Computed values

When Mg_Al at the Σ3 (111)[1-10] STGB in CsCl-type RhAl (substituting on the most open Al site, one solute atom per 0.61 nm²) is calculated with r2SCAN (remark: not checked against measurements), the bulk-to-segregation-site energy difference for the solute, substitutional in bulk RhAl as reference (negative = exothermic segregation) is 0.35 eV.